Simulation summary

surface-fluorinated monoclinic HfO2(-111) (F coverage: 18.3 atoms/nm²), reaction Hf* + PEt3(g) → Hf(PEt3)* at a top Hf atom (originally bonded to 6 F; already out on the surface, 6.3 Å from its lattice site), on a reconstructed surface, cell area 1.31 nm²
functional: r2SCAN+rVV10
remark: not checked against measurements; the surface has many rebuilt forms, and lower ones may exist; the surface is metastable, as it has a lower form
reaction energy of the ligand's uptake: -2.12 eV

the reaction CH3CH2I* → C2H5* + I* on Rh(111) precovered with 1.9 (MeCp) per nm², 1.57 nm² cell
functional: optB88-vdW//rev-vdW-DF2
remark: not checked against measurements
reaction energy (each species adsorbed separately): -1.33 eV

normal-density amorphous SiO2 generated by bond switching, reaction Si-O + HCl → Si-Cl + H-O of one molecule with one Si-O bond, at the top of the barrier, for one 1.64 Å bond picked for a low TS, first shell of attacked Si: 4 O, of leaving O: 2 Si, angle at that O: 113°
functional: r2SCAN+rVV10
remark: the glass is a bond-switching model
distance from the attacked Si to the leaving O: 1.79 Å
distance from the attacked Si to the molecule's Cl: 2.52 Å
distance from the molecule's Cl to the transferred H: 1.77 Å
distance from the leaving O to the transferred H: 1.06 Å

NbAl3 (101) surface [I4/mmm], D022 structure, 17.5 Å slab, with a stepped cut in a cell of 5.07 × 7.42 Å at 73°
functional: r2SCAN
remark: r2SCAN probably overstates the clean faces' magnetism
work function: 4.42 eV

hydrogen-terminated silicon (110) surface with a single hydrogen atom on every outermost silicon atom, ordered monolayer of the alkene C10H20 (Si-H* + R-CH=CH2 → Si-CH2CH2R*, R = octyl), 3.19 molecules per square nanometre, with 2 in the computational cell
functional: r2SCAN+rVV10 on rev-vdW-DF2 geometries
remark: this kind of calculation missed its lab check; such changes were mostly too negative
change in work function on coating (the step in the vacuum level, with no band bending): -0.54 eV

(110) face of germanium capped with chlorine atoms, neutral Se atom on Ge's site, 1.36 nm² slab cell
functional: r2SCAN+rVV10
remark: includes the strain of a crowded layer
mean length of the Se atom's bonds to the host (in the top atomic layer): 2.56 Å
mean length of the Se atom's bonds to the host (in the fourth atomic layer): 2.62 Å
mean length of the Se atom's bonds to the host (in the sixth atomic layer): 2.62 Å
mean length of the Se atom's bonds to the host (in the top atomic layer, without that site's Cl): 2.49 Å

an N vacancy with added H near the interface of Si3N4 on the polar faces of GaN, 6.0 Å into the GaN from interface 2, the N face, (000-1), of GaN against Si3N4
functional: HSE06
remark: one site in one model
net spin moment (charge state +1): 1 μB
length of the H atom's shortest bond, to Ga (charge state +1): 1.772 Å
intrinsic atomic orbital (IAO) charge of the H atom (charge state +1): -0.14 e
largest Hirshfeld spin of one atom, on Ga (charge state +1): 0.24 μB

cubic Y2O3 [Ia-3], Si on Y's site, charge +2, spin 1/2, on the Y site with 6 O at a mean 2.28 Å, about C1 symmetry, nucleus: O with 4 Y at 2.21 to 2.37 Å, 2.67 Å from the atom with the most spin
functional: r2SCAN on HSE06 geometries
quadrupole coupling eQVzz/h of ¹⁷O: -1.58 MHz
net spin on the atom (in its Voronoi cell): 0.113 electrons

Ir interstitial in a-Si2N2O, q = +3, average of the lowest-energy sites of the cells
functional: r2SCAN
remark: this method missed its lab check; a learned potential made the glass; the guest binds to a flaw of the glass in some cells
distance from Ir to its nearest atom: 2.03 Å

Mg impurity at the hcp Ru (11-22)[1-100] symmetric tilt GB, occupying Ru lattice sites, 4.23 solutes per nm²
functional: r2SCAN
shortest Mg-Ru distance: 2.65 Å
Bader charge of the Mg solute: 1.59 e
expansion normal to the boundary, relative to the clean one: 0.04 Å

NiAl [Pm-3m], Ga randomly substituted for Al, concentration 50% on the aluminum sublattice, 25.0 per 100 sites overall
functional: r2SCAN on PBEsol geometries
rough share of the projected density of states at the Fermi level (on Ni): 84 %
rough share of the projected density of states at the Fermi level (on Al): 4 %
rough share of the projected density of states at the Fermi level (on Ga): 12 %

AlSb, Zr on the Al site, q = +1, n_def = 1 × 10²⁰ cm⁻³, no scattering by free carriers
functional: PBEsol (partly with r2SCAN force constants) + T-matrix and Boltzmann transport
remark: the same calculation in r2SCAN missed its lab check on dopants that give free carriers
mean phonon-defect scattering rate from the mass change alone (0.5 THz): 0.025 ns⁻¹
mean phonon-defect scattering rate from the mass change alone (1 THz): 0.73 ns⁻¹
mean phonon-defect scattering rate from the mass change alone (1.5 THz): 15 ns⁻¹
mean phonon-defect scattering rate from the mass change alone (2 THz): 14 ns⁻¹
mean phonon-defect scattering rate from the mass change alone (3 THz): 3.5 ns⁻¹

amorphous InGaZnO4 with 6.9 OH/nm², band of the antisymmetric Mo-O stretch of O bonded to Ga and Mo (mixed with the Ga-O stretch of O bonded to Ga and Mo; one mode per cell) at the reacting site after the step O-H* + O-MoO2Cl* → (O)2MoO2* + HCl (earlier: MoO2Cl2 binds at O-H and loses Cl as HCl), lateral cell size 1.2 nm²
functional: rev-vdW-DF2
remark: not checked against measurements; one small patch, and a learned potential made the glass; the product may have lower forms
infrared intensity (per cell, field normal to the surface): 7.7 km/mol

amorphous oxide with a metal composition of In:Ga:Zn = 1:2:1, O atom (bonded to 1 In, 1 Ga and 1 Zn; 2.90 Å from the defect) at an O vacancy holding one H (charge -1; as H on metal; the missing O was bonded to 1 In and 2 Ga; nearest metals Ga at 1.7 Å, Ga at 2.1 Å, Ga at 2.5 Å, In at 3.2 Å and In at 3.4 Å)
functional: LAK on r2SCAN geometries
remark: such values missed their lab check; a learned potential made the glass; metals trap two of the electrons, and in HSE06 such forms are almost never as stable as charge +1; includes a lasting rearrangement of the glass
quadrupole coupling C_Q of ¹⁷O: -3.59 MHz

AlN, Zn on the Al site next to Zn on the Al site, charge 0, spin 1, about Cs symmetry, nucleus: Al with 4 N at 1.87 to 1.90 Å, 2.91 Å from the atom with the most spin
functional: HSE06
remark: sensitive to the k-mesh; the isotropic part lacks core polarization
principal ²⁷Al hyperfine value (smallest in size): -9.93 MHz
principal ²⁷Al hyperfine value (middle in size): -11.1 MHz
principal ²⁷Al hyperfine value (largest in size): -11.4 MHz

Ga2O3 (amorphous), O atom (bonded to 3 Ga; 3.29 Å from the defect) at interstitial H (charge -1; as a hydroxyl; nearest metals Ga at 2.5 Å, Ga at 2.5 Å, Ga at 2.8 Å, Ga at 2.9 Å and Ga at 3.1 Å)
functional: HSE06 on r2SCAN geometries
remark: such values missed their lab check; a learned potential made the glass; metals trap two of the electrons
quadrupole coupling C_Q of ¹⁷O: 6.01 MHz